Crystal	Case	Functional	Remark	Result
4H-SiC (P63mc) with In on 0.781% of the C sites (3.8×10²⁰ cm⁻³)	periodic array of neutral dopants, site beside 4 Si (hexagonal), at the undoped r2SCAN lattice, site symmetry 3m, no spin-orbit coupling	LAK on r2SCAN geometries	not checked against measurements; another form is close in energy, and other methods may prefer it	band velocity relative to the undoped band's, corrected for the dopant array's band folding, valence band, at the level one hole per dopant would reach 0.97; spectral weight remaining in the unfolded VB where the Fermi level would lie for one hole per dopant 84 %; In share of the valence band at the Fermi level for one hole per dopant 0.1 %; share of the band on the replaced atom before doping, valence band, at the level that one hole per dopant would reach 0.6 %
InGaZnO4 (R3m) with [W_Zn] = 7.7×10²⁰ cm⁻³ (6.25% of all Zn sites)	Ga and Zn in separate layers, periodic neutral dopants, undoped r2SCAN lattice, site symmetry 3m, no SOC	r2SCAN meta-GGA	not checked against measurements	Fermi velocity relative to that of the undoped band, corrected for supercell zone folding 1; unfolded spectral weight at the Fermi wave vector kF 98 %; relative W weight in the band's Fermi-surface states 1.0 %; fraction of the band on the replaced host atom prior to doping, at the Fermi surface 0.5 %
Zn2SnO4 (P4122) with Ti on 3.12% of the Zn sites (7.7×10²⁰ cm⁻³)	periodic array of neutral dopants, site beside 6 O, at the undoped r2SCAN lattice, no spin-orbit coupling	LAK on r2SCAN geometries	not checked against measurements	Fermi velocity relative to that of the undoped band, corrected for supercell zone folding 0.97; unfolded spectral weight at the Fermi wave vector kF 98 %; relative Ti weight in the band's Fermi-surface states 1.6 %; fraction of the band on the replaced host atom prior to doping, at the Fermi surface 0.6 %
F:MgZnO2 (Pmc2₁) at [F] = 6.6×10²⁰ cm⁻³, i.e. 1.56% of the O sites	ordered alloy, periodic array of neutral dopants, site beside 2 Mg and 2 Zn, at the undoped r2SCAN lattice, site symmetry m, no spin-orbit coupling	LAK on r2SCAN geometries	not checked against measurements; another form is close in energy, and other methods may prefer it	Fermi velocity relative to that of the undoped band, corrected for supercell zone folding 0.98; unfolded spectral weight at the Fermi wave vector kF 97 %; relative F weight in the band's Fermi-surface states 0.9 %; fraction of the band on the replaced host atom prior to doping, at the Fermi surface 1.0 %
rutile GeO2 (P42/mnm) doped with Ti on 4.17% of the Ge sites (1.5×10²¹ cm⁻³)	neutral dopants in a periodic supercell, undoped r2SCAN lattice parameters, without SOC	HSE06 on r2SCAN geometries	not checked against measurements	v_doped/v_undoped (conduction band velocity, supercell folding corrected, at the filling level for one electron per dopant) 0.95; spectral weight retained by the unfolded CB at the energy that one electron per dopant would fill it to 94 %; Ti character of the conduction band at the Fermi level corresponding to one electron per dopant 1.4 %; fraction of the conduction band on the replaced host atom prior to doping, at the filling level for one electron per dopant 2.4 %
Si-doped Zn2SnO4 (P4122), 6.25% Si_Zn, 1.5×10²¹ cm⁻³	r2SCAN cell dimensions of the dopant-free crystal, periodic neutral dopants on 4-coordinate sites with O ligands, local point group 2, spin-orbit effects excluded	TASK on r2SCAN geometries	not checked against measurements; another form is close in energy, and other methods may prefer it	Fermi velocity relative to that of the undoped band, corrected for supercell zone folding 0.96; unfolded spectral weight at the Fermi wave vector kF 93 %; relative Si weight in the band's Fermi-surface states 1.1 %; fraction of the band on the replaced host atom prior to doping, at the Fermi surface 1.5 %
cubic SrTiO3 (Pm-3m) with Si on 6.25% of the Ti sites (1.0×10²¹ cm⁻³)	periodic array of neutral dopants, at the undoped r2SCAN lattice, no spin-orbit coupling	LAK on r2SCAN geometries	not checked against measurements	v_doped/v_undoped (conduction band velocity, supercell folding corrected, at the filling level for one electron per dopant) 0.97; spectral weight retained by the unfolded CB at the energy that one electron per dopant would fill it to 86 %; Si character of the conduction band at the Fermi level corresponding to one electron per dopant 0.1 %; fraction of the conduction band on the replaced host atom prior to doping, at the filling level for one electron per dopant 6.1 %
BAs (F-43m) with S on 3.12% of the As sites (1.1×10²¹ cm⁻³)	periodic array of neutral dopants, at the undoped r2SCAN lattice, no spin-orbit coupling	TASK on r2SCAN geometries	not checked against measurements	Fermi velocity relative to that of the undoped band, corrected for supercell zone folding 0.93; unfolded spectral weight at the Fermi wave vector kF 87 %; relative S weight in the band's Fermi-surface states 8.1 %; fraction of the band on the replaced host atom prior to doping, at the Fermi surface 1.8 %
GaN (P63mc) with Y on 2.78% of the Ga sites (1.2×10²¹ cm⁻³)	periodic array of neutral dopants, at the undoped r2SCAN lattice, no spin-orbit coupling	HSE06 on r2SCAN geometries	not checked against measurements	v_doped/v_undoped (conduction band velocity, supercell folding corrected, at the filling level for one electron per dopant) 0.99; spectral weight retained by the unfolded CB at the energy that one electron per dopant would fill it to 96 %; Y character of the conduction band at the Fermi level corresponding to one electron per dopant 1.2 %; fraction of the conduction band on the replaced host atom prior to doping, at the filling level for one electron per dopant 1.0 %
anatase TiO2 (I41/amd) with Zr on 6.25% of the Ti sites (1.8×10²¹ cm⁻³)	periodic array of neutral dopants, at the undoped r2SCAN lattice, no spin-orbit coupling	r2SCAN meta-GGA	not checked against measurements	v_doped/v_undoped (conduction band velocity, supercell folding corrected, at the filling level for one electron per dopant) 1.02; spectral weight retained by the unfolded CB at the energy that one electron per dopant would fill it to 93 %; Zr character of the conduction band at the Fermi level corresponding to one electron per dopant 0.6 %; fraction of the conduction band on the replaced host atom prior to doping, at the filling level for one electron per dopant 6.0 %
Be-substituted 4H-SiC (P63mc, dopant concentration 7.6×10²⁰ cm⁻³, 1.56% of C positions)	dopants: neutral and periodic, site: quasi-cubic, neighbors: 4 Si, lattice: undoped r2SCAN, site symmetry: 3m, SOC: off	r2SCAN meta-GGA	not checked against measurements; another form is close in energy, and other methods may prefer it	band velocity relative to the undoped band's, corrected for the dopant array's band folding, valence band, at the level one hole per dopant would reach 0.94; spectral weight remaining in the unfolded VB where the Fermi level would lie for one hole per dopant 76 %; Be share of the valence band at the Fermi level for one hole per dopant 0.6 %; share of the band on the replaced atom before doping, valence band, at the level that one hole per dopant would reach 1.1 %
α-phase Ga2O3 (space group R-3c) with 6.25% of the Ga atoms replaced by Ce (2.6×10²¹ cm⁻³)	neutral dopants in a periodic supercell, undoped r2SCAN lattice parameters, without SOC	TASK on r2SCAN geometries	not checked against measurements; dopant states pin the Fermi level, so the carrier count is an estimate	v_doped/v_undoped (conduction band velocity, supercell folding corrected, at the filling level for one electron per dopant) 0.92; spectral weight retained by the unfolded CB at the energy that one electron per dopant would fill it to 68 %; Ce character of the conduction band at the Fermi level corresponding to one electron per dopant 14 %; fraction of the conduction band on the replaced host atom prior to doping, at the filling level for one electron per dopant 3.3 %